{"formula": "ScAl7N8", "sg": "Cm", "case": "interstitial Au, an ordered alloy", "xc": "hybrid DFT (HSE06)", "remark": "a lower state may be missing; spin-orbit coupling matters here, and is left out; less sure for a partly filled d or f shell; a charge may not be stable; the carriers may be the host's own; the host's gap may be too narrow; this method missed its lab check", "transition level above valence band (+3/+1) [eV]": 0.13, "transition level below conduction band (+3/+1) [eV]": 5.21}
{"formula": "α-quartz SiO2", "sg": "P3221", "case": "S on O's site next to Zr on Si's site, net spin 1 μB at charge +3 and 0 μB at charge +2, in a metastable form at charge +2", "xc": "hybrid DFT (HSE06)", "remark": "it has rearranged away from the named sites; an unsure charge correction", "transition level above valence band (+3/+2) [eV]": 1.09, "transition level below conduction band (+3/+2) [eV]": 6.73}
{"formula": "zinc-blende ZnS", "case": "interstitial ruthenium", "xc": "hybrid DFT (HSE06)", "remark": "a lower state may be missing; less sure for a partly filled d or f shell; the host's gap may be too narrow; this method missed its lab check", "transition level above valence band (+2/+1) [eV]": 1.30, "transition level below conduction band (+2/+1) [eV]": 2.08, "transition level above valence band (+1/0) [eV]": 2.19, "transition level below conduction band (+1/0) [eV]": 1.19}
{"formula": "beta-gallium oxide", "sg": "C2/m", "case": "titanium at the gallium position complexed with lithium at the gallium position, lowest-energy configuration for each charge state", "xc": "DFT (r2SCAN)", "remark": "its two charges lie on unlike sites or axes; not checked against measurements", "transition level above valence band (0/-1) [eV]": 0.44, "pressure coefficient of the transition level's height above the valence band (0/-1) [meV/GPa]": 6, "pressure coefficient of the transition level's depth below the conduction band (0/-1) [meV/GPa]": 39}
{"formula": "alpha-GeSe", "sg": "Pnma", "case": "interstitial Cr", "xc": "DD-RSH-CAM", "remark": "a lower state may be missing; less sure for a partly filled d or f shell; this method missed its lab check", "transition level above valence band (+1/-1) [eV]": 1.16, "transition level below conduction band (+1/-1) [eV]": 0.15}
{"formula": "zincite (zinc oxide)", "case": "zinc vacancy defect complexed with tin at the zinc position, lowest-energy configuration for each charge state", "xc": "hybrid DFT (HSE06)", "remark": "not checked against measurements", "transition level above valence band (+1/0) [eV]": 0.52}
{"formula": "added Ir atom in a-GeSe2", "case": "average of the lowest-energy sites of the cells", "xc": "HSE06 on r2SCAN geometries", "remark": "not checked against measurements; a learned potential made the glass; the guest binds to a flaw of the glass in some cells; inside a band", "transition level above valence band (+2/+1) [eV]": -0.28}
{"formula": "interstitial B inside the layer in free-standing monolayer 1T-SnS2", "xc": "rev-vdW-DF2", "remark": "depends on the cell's size; a carrier spreads over the cell; such values missed their lab check", "transition level above valence band (+1/0) [eV]": 1.06, "transition level below conduction band (+1/0) [eV]": 0.43, "transition level relative to the vacuum level (+1/0) [eV]": -5.89}
{"formula": "cubic gallium arsenide", "case": "gallium-on-arsenic antisite defect, lowest-energy configuration for each charge state", "xc": "hybrid DFT (HSE06)", "remark": "the spin is unsure", "transition level above valence band (0/-1) [eV]": 0.47, "pressure coefficient of the transition level's height above the valence band (0/-1) [meV/GPa]": -22, "pressure coefficient of the transition level's depth below the conduction band (0/-1) [meV/GPa]": 139}
{"formula": "ordered GeSe0.75S0.25", "sg": "P-1", "case": "tin at the sulfur position, ordered alloy", "xc": "DD-RSH-CAM", "transition level above valence band (+2/0) [eV]": 0.36, "transition level below conduction band (+2/0) [eV]": 1.05}
{"formula": "Al7BN8", "sg": "Cm", "case": "interstitial tungsten, ordered alloy", "xc": "hybrid DFT (HSE06)", "remark": "a lower state may be missing; spin-orbit coupling matters here, and is left out; less sure for a partly filled d or f shell; the host's gap may be too narrow; this method missed its lab check", "transition level above valence band (+2/+1) [eV]": 1.71, "transition level below conduction band (+2/+1) [eV]": 3.34, "transition level above valence band (+1/0) [eV]": 2.28, "transition level below conduction band (+1/0) [eV]": 2.76}
{"formula": "wurtzite aluminum nitride", "case": "nitrogen vacancy defect complexed with an aluminum vacancy defect, total spin moment of 1 μB in the +1 charge state and 0 μB in the 0 charge state, with a metastable structure in the 0 charge state", "xc": "DD-r2SCAN", "transition level above valence band (+1/0) [eV]": 2.29, "transition level below conduction band (+1/0) [eV]": 4.36}
{"formula": "theta-alumina", "sg": "C2/m", "case": "nitrogen at the oxygen position, oxygen site having 3 aluminum neighbours, mean distance 1.83 Å, excess of spin-up over spin-down worth 1 μB at charge +2 and 0 μB at charge +1, charge +1 relaxed to a metastable form", "xc": "hybrid DFT (HSE06)", "transition level above valence band (+2/+1) [eV]": 1.66, "transition level below conduction band (+2/+1) [eV]": 4.92}
{"formula": "Bi3SbTe6", "sg": "R-3m", "case": "carbon at the tellurium position, ordered alloy, 6c site with 3 Bi nearest neighbors at an average distance of 3.07 Å", "xc": "r2SCAN+rVV10 with HSE06 band edges", "remark": "a lower state may be missing; spin-orbit coupling matters here, and is left out; this method missed its lab check", "transition level above valence band (-1/-2) [eV]": 0.28, "transition level below conduction band (-1/-2) [eV]": 0.42}
{"formula": "indium antimonide-I", "case": "beryllium at the indium position", "xc": "r2SCAN+rVV10 with HSE06 band edges + a hydrogenic model with r2SCAN's band mass", "remark": "an unsure finite-size correction; spin-orbit coupling matters here, and is left out; this method missed its lab check", "transition level above valence band (0/-1) [eV]": 0.02, "transition level below conduction band (0/-1) [eV]": 0.34}
{"formula": "wurtzite BeO", "sg": "P63mc", "case": "B on Be's site next to a vacancy of Be, in its lowest form at each charge", "xc": "DD-r2SCAN", "remark": "its two charges lie on unlike sites or axes; not checked against measurements", "transition level above valence band (+1/0) [eV]": 2.39, "pressure coefficient of the transition level's height above the valence band (+1/0) [meV/GPa]": -3, "pressure coefficient of the transition level's depth below the conduction band (+1/0) [meV/GPa]": 54}
{"formula": "cubic scandium oxide", "sg": "Ia-3", "case": "bismuth at the scandium position, 8a site, CN = 6 (O), d_avg = 2.12 Å", "xc": "r2SCAN with HSE06 band edges", "remark": "spin-orbit coupling matters here, and is left out; the host's gap may be too narrow", "transition level above valence band (+2/0) [eV]": 1.90, "transition level below conduction band (+2/0) [eV]": 3.79, "transition level above valence band (0/-2) [eV]": 4.88, "transition level below conduction band (0/-2) [eV]": 0.81}
{"formula": "carbon (C)", "sg": "Fd-3m", "case": "vacancy complexed with beryllium on a lattice site, overall spin moment 2 μB when the defect charge is -2, 1 μB when it is -3", "xc": "HISS", "remark": "an unsure charge correction; this method missed its lab check", "transition level above valence band (-2/-3) [eV]": 5.42, "transition level below conduction band (-2/-3) [eV]": 0.60}
{"formula": "zinc telluride (ZnTe)", "sg": "F-43m", "case": "iridium at the zinc position", "xc": "G0W0 from r2SCAN + r2SCAN+rVV10 relaxation energies", "remark": "spin-orbit coupling matters here, and is left out; less sure for a partly filled d or f shell; a charge may not be stable; a doubtful quasiparticle; not converged with the cell's size; not checked against measurements", "transition level above valence band (+2/+1) [eV]": 0.32}
{"formula": "ordered Ga0.75Al0.25P", "sg": "P-43m", "case": "interstitial platinum, ordered alloy", "xc": "DD-RSH-CAM", "remark": "a lower state may be missing; spin-orbit coupling matters here, and is left out; less sure for a partly filled d or f shell; this method missed its lab check", "transition level above valence band (+1/0) [eV]": 0.51, "transition level below conduction band (+1/0) [eV]": 1.86}
{"formula": "HfZrO4", "sg": "P21", "case": "Mn on Zr's site, an ordered alloy", "xc": "hybrid DFT (HSE06)", "remark": "less sure for a partly filled d or f shell; a charge may not be stable; the carriers may be the host's own; the host's gap may be too narrow; this method missed its lab check", "transition level above valence band (+2/+1) [eV]": 0.27, "transition level below conduction band (+2/+1) [eV]": 5.47}
{"formula": "diamond cubic Si", "sg": "Fd-3m", "case": "Pt on Si's site next to Te on Si's site, net spin 0 μB at charge +2 and 1 μB at charge +1", "xc": "HISS", "remark": "this method missed its lab check", "transition level above valence band (+2/+1) [eV]": 0.35, "transition level below conduction band (+2/+1) [eV]": 1.07}
{"formula": "an extra Ga atom in silicon-rich hydrogenated amorphous silicon nitride (SiN:H) with 13% H", "case": "mean over cells' lowest sites", "xc": "HSE06 on r2SCAN geometries", "remark": "not checked against measurements; the glass is a bond-switching model; a charge between them is left out, as it didn't stay on the guest; inside a band", "transition level above valence band (+3/+1) [eV]": -0.15}
{"formula": "4H-SiC", "sg": "P63mc", "case": "Al on Si's site next to Mg on Si's site, in its lowest form at each charge", "xc": "hybrid DFT (HSE06)", "remark": "the spin is unsure; the pair may not be bound; its two charges lie on unlike sites or axes; not checked against measurements", "transition level above valence band (-1/-2) [eV]": 1.05, "pressure coefficient of the transition level's height above the valence band (-1/-2) [meV/GPa]": 2, "pressure coefficient of the transition level's depth below the conduction band (-1/-2) [meV/GPa]": 0}
{"formula": "alpha-TeO2", "sg": "P41212", "case": "Pt on Te's site", "xc": "DD-RSH-CAM", "remark": "not converged with the cell's size; spin-orbit coupling matters here, and is left out; less sure for a partly filled d or f shell; the carriers may be the host's own; a charge may not be stable; the host's gap may be too wide", "transition level above valence band (-2/-4) [eV]": 3.74, "transition level below conduction band (-2/-4) [eV]": 1.23}
{"formula": "lead zirconate (PbZrO3)", "sg": "Pbam", "case": "interstitial gold", "xc": "G0W0 from r2SCAN + r2SCAN relaxation energies", "remark": "a lower state may be missing; spin-orbit coupling matters here, and is left out; less sure for a partly filled d or f shell; the carriers may be the host's own; the host's gap is unsure; not converged with the cell's size; not checked against measurements", "transition level above valence band (+3/+1) [eV]": 1.06, "transition level above valence band (+1/-1) [eV]": 2.82}
{"formula": "added Ni atom in a-ZnSnO3", "case": "average of the lowest-energy sites of the cells", "xc": "HSE06 on r2SCAN geometries", "remark": "not checked against measurements; a learned potential made the glass; charge or spin leaves the guest in some cells", "transition level above valence band (+3/+2) [eV]": 0.34}
{"formula": "MgZn3Se4", "sg": "P-43m", "case": "Rh on Mg's site, an ordered alloy", "xc": "r2SCAN with HSE06 band edges", "remark": "less sure for a partly filled d or f shell; the host's gap may be too narrow", "transition level above valence band (+1/0) [eV]": 0.66, "transition level below conduction band (+1/0) [eV]": 1.98, "transition level above valence band (0/-1) [eV]": 2.16, "transition level below conduction band (0/-1) [eV]": 0.48}
{"formula": "cubic yttrium oxide", "sg": "Ia-3", "case": "silicon at the yttrium position, 6-coordinate Y site, mean Y–O bond length 2.28 Å, spin-only moments 1 μB (charge +2) and 0 μB (charge +1)", "xc": "DFT (r2SCAN)", "remark": "this method missed its lab check", "transition level above valence band (+2/+1) [eV]": 0.03, "transition level below conduction band (+2/+1) [eV]": 4.64}
{"formula": "CaF2", "sg": "Fm-3m", "case": "interstitial F, net spin 0 μB at charge +1 and 1 μB at charge 0", "xc": "DD-r2SCAN", "remark": "the spin is unsure; may be a broken-symmetry spin state", "transition level above valence band (+1/0) [eV]": 2.59, "transition level below conduction band (+1/0) [eV]": 10.17}
{"formula": "trigonal yttrium oxyfluoride", "case": "nitrogen at the oxygen position", "xc": "r2SCAN with HSE06 band edges", "remark": "a charge may not be stable; an unsure finite-size correction; the carriers may be the host's own; the host's gap may be too narrow; this method missed its lab check", "transition level above valence band (+5/+4) [eV]": 0.17, "transition level below conduction band (+5/+4) [eV]": 6.47}
{"formula": "Ti-on-W substitutional defect in unsupported monolayer 2H-WSe2 subjected to 2% equibiaxial compression", "xc": "r2SCAN+rVV10 + SOC", "remark": "such values missed their lab check", "transition level above valence band (0/-1) [eV]": 0.47, "transition level below conduction band (0/-1) [eV]": 0.95, "transition level relative to the vacuum level (0/-1) [eV]": -4.55, "transition level above valence band (-1/-2) [eV]": 1.30, "transition level below conduction band (-1/-2) [eV]": 0.12, "transition level relative to the vacuum level (-1/-2) [eV]": -3.73}